Benchmark for YTlS2 (R-3m)

Lattice constant c
- calculated, DFT-PBE: 22.53 Å
- calculated, DFT-r2SCAN: 22.5 Å
- calculated, DFT-PBEsol: 22.11 Å
- experiment: 22.47 Å (alpha-NaFeO2 type)

Lattice constant a
- calculated, DFT-PBEsol: 3.961 Å
- calculated, DFT-PBE: 4.029 Å
- calculated, DFT-r2SCAN: 4.018 Å
- experiment: 4.04 Å (alpha-NaFeO2 type)